Computed values

According to r2SCAN, B_Si–Hᵢ in Si₂N₂O (disilicon dinitride oxide) (Cmc2₁) (charge 0, C1 symmetry, atom: the defect's H, with 1 O as neighbours) has a H···A distance (A = nearest acceptor faced by O–H, here N) of 2.48 Å, a donor–acceptor distance d(O···N) for the closest acceptor faced by O–H of 2.78 Å and a θ(O-H...N) to the closest acceptor in front of the O-H bond of 98 deg.
According to r2SCAN, Mg on Ga's site next to interstitial H in wurtzite GaN (P63mc) (charge 0, Cs symmetry, atom: the defect's H, with 1 N as neighbours) has a H...N separation to the closest acceptor toward which the N-H bond is directed of 2.26 Å, a nitrogen–nitrogen distance from the donor to the closest acceptor that its N–H bond points towards of 2.97 Å and an angle at H between the donor N and the nearest acceptor (N) that the N-H group faces of 126 deg.
At the r2SCAN level, Mg_Si–Hᵢ in β-silicon nitride (charge -1, C1 symmetry, atom: the defect's H, with 1 N as neighbours) (remark: further local modes may be missing) shows a H...N separation to the closest acceptor toward which the N-H bond is directed of 1.73 Å, a nitrogen–nitrogen distance from the donor to the closest acceptor that its N–H bond points towards of 2.77 Å and an angle at H between the donor N and the nearest acceptor (N) that the N-H group faces of 169 deg.